Computed values

hydroxylated (101) face of α-cristobalite SiO2 with 4.9 OH nm⁻² present as single silanols, band of the antisymmetric C-H stretch of CH3 bonded to Ga (4 modes per cell) at the reacting site after the step O-SiMe3* + GaMe3 → O-GaMe2* + SiMe4 (earlier: SiMe3(NMe2) binds at O-H and loses NMe2 as HNMe2), cell area 1.6 nm²; rev-vdW-DF2 (remark: the product may have lower forms); mean internuclear distance r of the bonds taking part in the stretch 1.100 Å